When Cu(acac)2 adsorbed on Al/Cu-terminated η2-CuAl(001) (axes b < c < a) (acac: acetylacetonate) is calculated with optB88-vdW//rev-vdW-DF2 (remark: the same calculation in rev-vdW-DF2 missed its lab check on binding energies), the harmonic Gibbs free energy of adsorption at 10 Pa and 200 °C is -3.29 eV, the harmonic Gibbs free energy of adsorption at 10 Pa and 300 °C is -3.00 eV and the harmonic Gibbs free energy of adsorption at 10 Pa and 400 °C is -2.71 eV.